First-principles data

compound & space group & system & functional & remark & surface formation energy [J/m2] \\
\hline
Ag₂ZnSnTeS₃ (2 0 1̄) surface & Cm, No. 8 & - & r2SCAN+rVV10 & may be polar & 0.54 \\
ZnBe$_{3}$Se$_{4}$ (331) & P$\bar{4}$3m, No. 215 & - & r²SCAN & - & 0.70 \\
Sc$_{2}$Ni$_{2}$SnTe (110) & P$\bar{4}$m2, No. 115 & no spin & r2SCAN+rVV10 & - & 1.69 \\
Cs$_{2}$TlP$_{7}$ (010) & Cc, No. 9 & - & r2SCAN+rVV10 & - & 0.24 \\
Tl$_{2}$Sn$_{2}$S$_{5}$ (13$\bar{2}$) & C2/c, No. 15 & - & r2SCAN+rVV10 & - & 0.36 \\
Cs$_{5}$ScWO$_{4}$(BO$_{3}$)$_{2}$ (102) & P2$_{1}$, No. 4 & - & r²SCAN & - & 0.23 \\
ordered Mg$_{0.5}$Cd$_{0.25}$Zn$_{0.25}$Se (102) & I$\bar{4}$2m, No. 121 & - & r2SCAN+rVV10 & - & 0.57 \\
Ir2Pt6BeSi3 & P-4m2 & (102) surface & r²SCAN & - & 1.97 \\
Al$_{3}$B (0001) & R$\bar{3}$m, No. 166 & - & r²SCAN & - & 0.98 \\
Y2Zr3Ru2 & C2/c & (100) surface & r²SCAN & - & 1.24 \\
chalcopyrite MgSiP2 & I-42d & (103) surface & r²SCAN & - & 1.03 \\
TiV$_{2}$Cu (001) & P4/nmm, No. 129 & - & r²SCAN & - & 2.07 \\
CaLuHf$_{2}$N$_{4}$ (01$\bar{1}$8) & R$\bar{3}$m, No. 166 & - & r²SCAN & - & 1.35 \\
SrMgBiH (113) & P4/nmm, No. 129 & - & r²SCAN & may be polar & 0.65 \\
BiMgSe$_{2}$ (0001) & R$\bar{3}$m, No. 166 & - & r2SCAN+rVV10 & perhaps lowered by a distortion & 0.35 \\
Ni$_{4}$V$_{2}$O$_{9}$ (10$\bar{1}$3) & P$\bar{3}$c1, No. 165 & - & r2SCAN+U & may be polar & 1.24 \\